## RuNi₂Pt₂Pd in P4/mmm, -1% isotropic strain within the (001) plane
SCAN+rVV10 results
magnetic moment: 0.35 μB/atom

## Cr₃MnO₈ in Cm
HISS results
magnetic moment: 0.75 μB/atom

## Ni₅Ge in C2/m, -1% isotropic strain within the (100) plane
DFT (PBEsol) results
magnetic moment: 0.08 μB/atom

## FeCo₃Pd in P1, Cm ordered phase
HSE12 results
magnetic moment: 1.92 μB/atom

## Mn₂Fe₅Pt₃ in P2/m
PBEsol+SOC results
remark: doubtful
magnetic moment: 0.85 μB/atom

## HfCrPt₆ in P4/mmm
DFT-LDA results
magnetic moment: 0.36 μB/atom

## FeMo in P4/nmm
hybrid DFT (HSE06) results
remark: not the ground state
magnetic moment: 1.31 μB/atom

## Fe₃GaCd₂ in P4/mmm
TASK results
magnetic moment: 1.38 μB/atom

## Y₂Mo₂O₇ in Fd-3m, +1.6% uniaxial deformation along [001]
DFT (r2SCAN) results
magnetic moment: 0.36 μB/atom

## BaCrV₂O₈ in P-3m1
DFT (r2SCAN) results
magnetic moment: 0.17 μB/atom

## Co2Pd2Cu3 in Imm2, +1% uniaxial strain along [100]
DFT (PBEsol) results
magnetic moment: 0.58 μB/atom

## copper molybdate-III in P-1
mBEEF results
magnetic moment: 0.17 μB/atom

## LuCoGaO₄ in Cm, external pressure of 3 GPa
DFT (PBEsol) results
magnetic moment: 0.00 μB/atom

## MoV₃S₄Se₄ in P3m1
r2SCAN+rVV10 results
magnetic moment: 0.26 μB/atom

## FePtPd₃Ir₃ in Pmm2
DFT (PBEsol) results
magnetic moment: 0.43 μB/atom

## FePtO₄ in Imm2
DFT (r2SCAN) results
magnetic moment: 0.00 μB/atom

## NaPbMnH₆ in F-43m
DFT (PBEsol) results
magnetic moment: 0.22 μB/atom

## FeNi₆Ge in P4/mmm, +0.8% uniaxial deformation along [001]
DFT (PBEsol) results
magnetic moment: 0.67 μB/atom

## PuRu₂Si₂ in Fmmm
PBEsol+SOC results
remark: not the ground state
magnetic moment: 0.00 μB/atom

## Fe4GaAlN2 in P-6m2
DFT-LDA results
magnetic moment: 0.02 μB/atom

## Ti3Co2Cu2 in I4/mmm
AM05 results
magnetic moment: 0.08 μB/atom

## Co₂NiAl in Fm-3m
WC results
magnetic moment: 0.58 μB/atom

## NbW₃Co₈ in P-4m2
DFT-LDA results
magnetic moment: 0.00 μB/atom

## Co3Rh2PtNi2 in Cm
hybrid DFT (HSE06) results
magnetic moment: 1.26 μB/atom